First-principles data

- Ni adatom on single-layer 1T-HfS2, no reaction with the surface: r2SCAN+rVV10 (remark: this method missed its lab check) energy required to remove the adatom from the surface to vacuum as a free atom 4.22 eV
- gas-phase ion-pair process e + C2F4 → CF2⁺ + CF2⁻ + e, parent molecule: tetrafluoroethylene: CCSD(T)//ωB97X-D3(BJ) (remark: not checked against measurements) thermochemical reaction threshold ΔE(0 K) 14.09 eV
- PtAl2 (Fm-3m), H trapped at a vacancy of Al: r2SCAN (remark: not checked against measurements) common logarithm of the vacancy content per matrix atom that puts half of the H in H–vacancy complexes at 100 °C -8.9, common logarithm of the vacancy content per matrix atom that puts half of the H in H–vacancy complexes at 400 °C -5.1, common logarithm of the vacancy content per matrix atom that puts half of the H in H–vacancy complexes at 800 °C -3.4
- gaseous ZrF2(NMe2)2, name: bis(dimethylamido)difluorozirconium: ωB97M-V//ωB97X-D3(BJ) (remark: not checked against measurements; the ion is at best metastable; a dipole-bound anion wouldn't show in this basis) EA (adiabatic) -0.02 eV
- methylated amorphous SiO2 as a model for SiOCH, with 2.8 Si–CH3 nm⁻² and 1.4 OH nm⁻², reaction C3H9Si* + H2 → C3H10Si + H* at a full inhibitor layer of (dimethylamino)trimethylsilane (bound by SiMe3(NMe2) + H* → SiC3H9* + C2H7N; 0.7 per nm²), A = 1.45 nm² per cell: r2SCAN+rVV10 (remark: one patch of a glass that a learned potential made; the slab may have a lower form) d_TS(Si–H) of the bond formed in the reaction 1.74 Å, d_TS(H–O) of the bond formed in the reaction 1.30 Å, H-H separation in the transition state, bond broken in the reaction 0.92 Å, d_TS(Si–O) of the bond cleaved in the reaction 2.08 Å, lower bound on the saddle-point imaginary frequency 937 cm⁻¹, ZPE(TS) − ZPE(separated reactants) 0.11 eV
- second saddle point along the reaction coordinate for Ga–P cleavage by HF2⁻ in water (GaP modeled as a Ga(OH)2(H2O)-PH2 cluster), 3 further explicit waters, etchant at 1 mol/L, a path on which the metal first binds the new group; at this point: H transfer: ωB97M-V/SMD//B3LYP-D4 Wiberg index of the scissile Ga–P bond to the leaving group 0.76, IAO partial charge of the central Ga 1.22 e, IAO partial charge of the leaving phosphorus atom 0.06 e
- gas-phase reaction Hf(NHtBu)(NMe2)3 → Hf(NMe2)3 + NHtBu: ωB97M-V//PBE0-D3(BJ) (remark: not checked against measurements) bond dissociation enthalpy (BDE) at 298 K 430.2 kJ/mol, Gibbs free energy of reaction at 298 K and 1 bar 373 kJ/mol, Gibbs free energy of reaction at 500 K and 1 bar 331 kJ/mol, Gibbs free energy of reaction at 700 K and 1 bar 290 kJ/mol
- amorphous In2O3, In atom (bonded to 5 O at 2.12 to 2.23 Å), sample 2, generated by quenching, no defect introduced: HSE06 on r2SCAN geometries (remark: such values missed their lab check, which had only other elements; a learned potential made the glass; the sign means little, as η is near 1) ¹¹⁵In NMR quadrupolar coupling parameter C_Q 150 MHz
- atomic iodine adsorbed as a layer on Al-terminated Ni2Al3(10-11), in-plane cell area 1.21 nm²: harmonic free energies on r2SCAN+rVV10//rev-vdW-DF2 (remark: not checked against measurements; rough, and ignores reactions; a lower bound, as no denser layer was counted) equilibrium adlayer density at 200 °C in 10 Pa I2 7.4 per nm², equilibrium adlayer density at 300 °C in 10 Pa I2 7.4 per nm², equilibrium adlayer density at 400 °C in 10 Pa I2 7.4 per nm²
- wurtzite GaN doped with 33.3% La on the cation sites, (0001) film, +2% biaxial strain, one Ga32La16N48 SQS: LDA (remark: the same calculation in r2SCAN+rVV10 missed its lab check) optical dielectric constant normal to the c-axis 7.58, ε_∞,∥ 7.41
- pristine Cu(111), bis(cyclopentadienyl)cobalt adsorbed on a full inhibitor layer of aniline (bound by aniline → C6H6N* + ½ H2; 5.4 per nm²), A = 1.48 nm² per cell: r2SCAN+rVV10 (remark: not checked against measurements) adsorption energy of the intact molecule, negative when bound -0.58 eV
- underdense amorphous InGaZnO4 of density 5.24 g/cm³, O atom (of a hydroxyl; neighbours Ga at 1.88 Å (which has 4 O), Zn at 1.93 Å (4 O); H at 1.005 Å; 1.0 Å from the defect) at interstitial H (charge +1; as a hydroxyl; nearest metals Ga at 2.5 Å, Zn at 2.5 Å, Zn at 2.9 Å, In at 3.1 Å and In at 3.4 Å): HSE06 on r2SCAN geometries (remark: such values missed their lab check; a learned potential made the glass) ¹⁷O quadrupole coupling constant (C_Q) 7.14 MHz, asymmetry parameter η of the electric field gradient tensor 0.40
- organosilicate glass (SiCOH) with one methyl group to three Si (modelled as Si30C10O55H30), reaction Si-CH3 + NH3 → Si-NH2 + CH4 of one molecule with one Si-CH3 bond, at one 1.83 Å bond picked for a low transition state, with the attacked Si bonded to 3 O and 1 C, and the leaving C to 3 H and 1 Si at angles of 110°, 111° and 112° to the bond: r2SCAN+rVV10 (remark: the glass is a bond-switching model) ΔE_ZPE (free gas + empty glass → pre-reactive complex) 0.16 eV, ZPE(TS) − ZPE(free gas) − ZPE(empty glass) -0.04 eV, ZPE correction to the reaction energy (relative to the free gas and the empty glass, by-product removed to the gas phase) -0.01 eV
- amorphous MoO3 with 4.1 OH per nm² (a model of molybdenum's native oxide), reaction O-H* + Hf(NMe2)4 → O-Hf(NMe2)3* + HNMe2 (Hf(NMe2)4 = tetrakis(dimethylamido)hafnium) at a full inhibitor layer of ethanol (bound by EtOH + OH* → C2H5O* + H2O; 3.4 per nm²), 1.46 nm² cell, gas at 10 Pa: transition-state theory on rev-vdW-DF2//r2SCAN+rVV10 (remark: not checked against measurements; a structure isn't fully relaxed; from a constrained structure, not a true saddle; may be too low, as electrons probably enter the slab's coarsely sampled conduction band; one patch of a glass that a learned potential made; with estimated vibrations) log10 of the site-normalised net rate (s⁻¹) at 150 °C, parallel reactions not considered 3.9, log10 of the site-normalised net rate (s⁻¹) at 250 °C, parallel reactions not considered 2.8, log10 of the site-normalised net rate (s⁻¹) at 350 °C, parallel reactions not considered 1.8
- MoO2Cl2* + H* → MoO2Cl* + HCl* step on the (321) surface of Mo: RPBE//rev-vdW-DF2 (remark: probably too high; only an estimate, as no saddle converged) activation energy relative to the separately adsorbed reactants 2.55 eV
- the aqueous conversion of [MoF2(OH)3(H2O)]⁻ (distorted octahedral, triplet) to [MoF2(OH)3]⁻ (trigonal bipyramidal, triplet), balanced by liquid water: LC-ωPBE-D3(BJ)/SMD//B3LYP-D4 with no outer waters (remark: not checked against measurements) standard Gibbs energy change at 25 °C -13.4 kJ/mol
- S-decorated O vacancy near the interface of amorphous Al2O3 on amorphous InGaZnO4, 0.6 Å into the a-Al2O3 from interface 1: r2SCAN (remark: one site in one model; shallow levels aren't counted; includes a wider rearrangement of the stack; its depth differs with its charge) thermodynamically stable charge state with E_F at the valence band maximum of amorphous InGaZnO4 4 e, stable charge q with the Fermi energy at the amorphous InGaZnO4 conduction-band edge 0.00 e
- surface reaction CH2C_ads → CHC_ads + H_ads on C54-type TiSi2(131) terminated by both Si and Ti atoms (axis convention a < b < c): optB88-vdW//rev-vdW-DF2 (remark: the same calculation in rev-vdW-DF2 missed its lab check) energy barrier for the surface reaction from the adsorbed initial state 1.13 eV
- unsupported 8-cation-layer (011) slab cleaved from ferroelectric o-HfO2 (Pca21), polar axis [001], H2O-covered surfaces (3 H2O/37 Å² each): r2SCAN+rVV10 (remark: not checked against measurements) percent change in the distance between cation planes 1 and 2 with respect to the bulk (counting from the positively polarized surface) -7.9 %, percent change in the distance between cation planes 2 and 3 with respect to the bulk (counting from the positively polarized surface) 3.2 %, percent change in the distance between cation planes 3 and 4 with respect to the bulk (counting from the positively polarized surface) 0.7 %, percent change in the distance between cation planes 4 and 5 with respect to the bulk (counting from the positively polarized surface) 0.9 %, percent change in the distance between cation planes 5 and 6 with respect to the bulk (counting from the positively polarized surface) 0.8 %, percent change in the distance between cation planes 6 and 7 with respect to the bulk (counting from the positively polarized surface) -1.1 %
- appearance of Cl⁺ from gaseous WOCl4(C2H4) under electron impact (co-products: WOCl3(C2H4) + 2 e⁻): ωB97M-V//ωB97X-D3(BJ) (remark: not checked against measurements) thermochemical reaction threshold ΔE(0 K) 15.53 eV
- (2×1) Si0.5Ge0.5(100) with one chlorine atom chemisorbed on each atom of the surface dimers, etch step (*Ge)(*Si)(*SiCl)GeCl + HCl(g) → (*Ge)(*SiCl)GeCl2 + *SiH (HCl breaking the Ge-Si back bond), at the Ge that starts bonded to Cl at 2.16, Si at 2.41, Si at 2.47 and Ge at 2.44 Å, whose 2.41 Å bond breaks, 1.22 nm² cell: transition-state theory on HSE06-D3(BJ)//r2SCAN+rVV10 (remark: r2SCAN+rVV10 missed its lab check on barriers; a higher saddle may lie on the way; a lower path may exist; one random arrangement of the alloy; other bonds change too) log₁₀[r(1 Torr, 25 °C)/s⁻¹] for reaction from the gas phase (r per free site) -28.1, log₁₀[r(1 Torr, 250 °C)/s⁻¹] for reaction from the gas phase (r per free site) -14.9, log₁₀[r(1 Torr, 600 °C)/s⁻¹] for reaction from the gas phase (r per free site) -7.7, log10 of the rate constant in s⁻¹ for passage from the adsorbed state through the TS at 25 °C -22.0, log10 of the rate constant in s⁻¹ for passage from the adsorbed state through the TS at 250 °C -7.9
- polar orthorhombic (Pca21) Hf0.5Zr0.5O2 with Mn on 6.25% of the cation sites and compensating vacancies on 3.12% of the O sites, no applied stress, Hf15Zr15Mn2O62 quasirandom supercell (one configuration), homogeneous reversal via polar-spacer layer interchange: r2SCAN (remark: not checked against measurements) polarization switching barrier 58.9 meV per formula unit, energy of the switched state relative to the initial state, with the dopant sites unchanged 38.3 meV per formula unit, switched charge density along c divided by two (P_s) 46.1 μC/cm2
- rhombohedral yttrium oxide fluoride, nitrogen interstitial defect (N_i): r2SCAN with HSE06 band edges (remark: a lower state may be missing; the guest may have taken a host atom's site) zero-phonon transition energy for hole capture by the q = -3 defect 3.60 eV, E_rel (h⁺ capture at q = -3) 1.18 eV, mean phonon energy ħω for hole capture at q = -3 45 meV, Huang–Rhys factor S (lower bound, hole capture, q = -3) 26.3, classical hole capture barrier (q = -3) 1.23 eV, PL FWHM (300 K, hole capture, initial charge -3) 0.65 eV
- Ru/o-Hf0.5Zr0.5O2/Ru stack in short circuit ((111)-oriented Pca2_1 film, (0001)-oriented metal), 6 cation planes thick, ordered alloy, hcp Ru strained to fit the film, abrupt single-domain model, polarization counted from cubic fluorite, with W in place of all the outermost cations and 1 O added for each outermost cation at its top interface, polarized toward the top interface: PBEsol on r2SCAN+rVV10 geometries (remark: not checked against measurements; the film became distorted at an interface) E_⊥ in the film (normal to the film plane, negative if opposing P) -2.1 MV/cm